Computed values

According to HSE06@PBE, SnCO4 (Cc) has a computed energy gap of 3.3 eV. According to DFT-PBE, MgCd2STe2 (Imm2) (ε_biax = +3% in the (100) plane, all other strains zero) (remark: doubtful) has a mean electronic dielectric constant ε_∞ of 7.438 and a static refractive index n(0) averaged over directions of 2.727.